Calculated properties

[r²SCAN] Fe6CoSi (P4/mmm): volume = 11 Å³ per atom
[r²SCAN] double perovskite Ba₂YIrO₆, (210) surface plane: surface energy = 1.4 J/m²
[Boltzmann equation in r2SCAN+rVV10] Ga4SnSb2Se (I-42m): share of the lattice thermal conductivity that is tunnelling between modes at 300 K by the Boltzmann equation in r2SCAN = 0.88 %, ratio of the best direction's lattice thermal conductivity to the worst's at 300 K by the Boltzmann equation in r2SCAN = 1.21, lattice thermal conductivity in its worst direction at 300 K by the Boltzmann equation in r2SCAN = 9.66 W/(m K), mean width of the phonons, as a share of their frequency, at 300 K by the Boltzmann equation in r2SCAN = 0.77 %, mean lattice thermal conductivity at 300 K by the Boltzmann equation in r2SCAN = 10.99 W/(m K), mean lattice thermal conductivity in r2SCAN with dispersion forces at 300 K in grains of 20 nm = 2.484 W/(m K)
[r²SCAN] Cu4NiS4 (I-42m): bulk modulus = 85 GPa
[Boltzmann equation in r2SCAN] LuAsO4 (I41/amd): share of the lattice thermal conductivity that is tunnelling between modes at 300 K by the Boltzmann equation in r2SCAN = 3.00 %, ratio of the best direction's lattice thermal conductivity to the worst's at 300 K by the Boltzmann equation in r2SCAN = 1.27, lattice thermal conductivity in r2SCAN at 300 K in the worst direction = 9.76 W/(m K), mean width of the phonons, as a share of their frequency, at 300 K by the Boltzmann equation in r2SCAN = 1.40 %, mean lattice thermal conductivity at 300 K by the Boltzmann equation in r2SCAN = 10.65 W/(m K)
[r²SCAN] NiAs-type TiAs (P63/mmc): energy of formation = -1.1 eV per atom
[at 0 K, r2SCAN+rVV10] AgGaTe₂ (I4̄2d, no. 122): largest clamped Pockels coefficient r = 8.63 pm/V, largest clamped n³r = 270.1 pm/V, clamped n³r over the permittivity along the field in the best direction = 22.54 pm/V
[r²SCAN] SrMg2Au4 (I4/mmm), (211) surface: work function = 3.6 eV
[r2SCAN+U] perovskite ScCrO₃: shear modulus = 107 GPa, Young's modulus = 275 GPa
[HSE] AgBr₂ (P1̄, no. 2): theoretical band gap = 0.1 eV
[r²SCAN] Hf₄Zr₃N₈ (C2/m, no. 12), (010) surface plane: surface energy = 1.5 J/m²
[r2SCAN0] Sr₃GeO₅ (P4/ncc, no. 130): theoretical least direct gap = 5.85 eV, density = 5.01 g/cm³, energy above competing phases = 6 meV/atom